Calculated properties

Compound	Symmetry	System	Method	a-axis lattice constant [Å]	Cell parameter along the c axis [Å]	Average bond length at the dopant site (11 nearest neighbors) [Å]	Relative change in mean atomic volume [%]
Zr5Ge3	P6_3/mcm	tin replacing germanium (SnGe), 8.33% Sn	PBEsol	8.042	5.581	2.993	1.285